First-principles data

r²SCAN on an unrelaxed geometry taken from a crystal predicts that gaseous Cu(acac)2 (from the crystal with space group P21/c, 2 formula units per primitive cell) has an energy of the S = 3/2 state relative to the S = 1/2 state of 288 kJ/mol. r²SCAN on an unrelaxed geometry taken from a crystal gives gaseous Nb(C5H4tBu)2Cl2 (from the crystal with space group P212121, 4 formula units per primitive cell) an energy of the S = 3/2 state relative to the S = 1/2 state of 357 kJ/mol. r²SCAN on an unrelaxed geometry taken from a crystal predicts that gaseous Cu(C15H21N2)2 (C15H21N2 has SMILES CN=C(C=C(C)[N-]CC(C)C)c1ccccc1) (from the crystal with space group C2/c, 2 formula units per primitive cell) has an energy of the S = 3/2 state relative to the S = 1/2 state of 219 kJ/mol. r²SCAN on an unrelaxed geometry taken from a crystal predicts that gaseous Co(C12H13)2 (C12H13 has SMILES Cc1cc2c(C)ccc(C)[c-]2c1) (from the crystal with space group P-1, 1 formula unit per primitive cell) has an energy of the S = 3/2 state relative to the S = 1/2 state of 106 kJ/mol and an energy of the S = 5/2 state relative to the S = 1/2 state of 429 kJ/mol.